Computed values

| Compound | Case | Theory | Remark | Stable charge across the gap of amorphous In3GaZn2O8 [e] |
|---|---|---|---|---|
| V_O + H + F complex near the a-Al2O3/a-In3GaZn2O8 interface | 0.4 Å into the amorphous Al2O3 from interface 1 | r2SCAN | one site in one model; shallow levels aren't counted | 2 |